{"formula": "HfO₂", "sg": "Pca2₁, #29", "case": "La–H complex (La_Hf–Hᵢ), charge +1, spin 1/2, about C1 symmetry, nucleus: Hf with 7 O at 2.02 to 2.24 Å, 2.11 Å from the atom with the most spin", "xc": "PBEsol on HSE06 geometries", "remark": "a lower, rearranged state exists; the electron may be partly the host's own", "net spin on the atom (in its Voronoi cell) [electrons]": -0.008}
{"formula": "4H-SiC", "case": "Rh at the Si position (Rh_Si), 4H polytype, charge 0, spin 1/2, on the hexagonal site of Si, about Cs symmetry, nucleus: Rh with 4 C at 1.98 to 2.06 Å, part of the defect and with the most spin", "xc": "PBEsol on HSE06 geometries", "net spin on the atom (in its Voronoi cell) [electrons]": 0.345}